First-principles data

When a neutral O interstitial in Ga5AlAs5Sb (Pm) (24-atom cell, from the pure elements) is calculated with HSE (remark: doubtful: it includes the strain energy of another functional's geometry), the defect formation enthalpy ΔH_f is -1.48 eV.
When the neutral V_{Hf} defect in cubic HfTiMoNi (F-43m) (32-atom cell, from the pure elements) is calculated with GGA-PBEsol, the defect formation enthalpy ΔH_f is 3.88 eV.
We ran MACE-MPA-0 (machine-learned potential) on the neutral H_{i} defect in trigonal aluminum selenide (Al2Se3) (P3m1) (45-atom cell, Se-rich) (remark: doubtful: it includes the strain energy of another functional's geometry) and found that its defect formation enthalpy ΔH_f is 0.23 eV.
We ran r2SCAN+SOC on the neutral V_{Zn} defect (site 1 of 4) in trigonal ordered Sr0.25Ca0.75Zn2 (P3m1) (36-atom cell, from the pure elements) and found that its defect formation enthalpy ΔH_f is 1.64 eV.
When a neutral Zn vacancy (site 1 of 2) in Zn3Al (I4/mmm) (32-atom cell, Zn-rich) is calculated with BEEF-vdW (remark: doubtful: it includes the strain energy of another functional's geometry), the defect formation enthalpy ΔH_f is 0.21 eV.
We ran BEEF-vdW on the neutral Ni_{Al} defect (next to 4 Al, 4 Nb and 4 Ni) in tetragonal NbMoNi2Al4 (P-4m2) (32-atom cell, from the pure elements) (remark: doubtful: it includes the strain energy of another functional's geometry) and found that its defect formation enthalpy ΔH_f is 0.29 eV.
When a neutral K-on-Sr antisite in KSrBrI2 (Cmcm) (30-atom cell, from the pure elements) is calculated with GGA-PBEsol, the defect formation enthalpy ΔH_f is 3.28 eV.
When the neutral V_{S} defect (site 1 of 2) in monoclinic Mg3S2Se (Cc) (72-atom cell, from the pure elements) is calculated with HSE (remark: doubtful: it includes the strain energy of another functional's geometry), the defect formation enthalpy ΔH_f is 4.52 eV.
When a neutral Sb vacancy in Au2InSn2Sb (R3m) (24-atom cell, from the pure elements) is calculated with HSE (remark: doubtful: it includes the strain energy of another functional's geometry), the defect formation enthalpy ΔH_f is 0.29 eV.
We ran r2SCAN+D3(BJ) on a neutral As-on-P antisite (site 6 of 6) in Ga7P6As (Cm) (28-atom cell, from the pure elements) (remark: doubtful: it includes the strain energy of another functional's geometry) and found that its defect formation enthalpy ΔH_f is 0.16 eV.
We ran MACE-MPA-0 (machine-learned potential) on the neutral Te_{Cd} defect (site 3 of 4) in monoclinic ordered Cd0.5Zn0.5Se0.75Te0.25 (Pm) (32-atom cell, from the pure elements) and found that its defect formation enthalpy ΔH_f is 2.39 eV.
We ran PET-OMat-S (machine-learned potential) on the neutral As_{Pd} defect (12-fold site) in tetragonal MgPd7As2Te2 (I4/mmm) (24-atom cell, from the pure elements) and found that its defect formation enthalpy ΔH_f is 0.34 eV.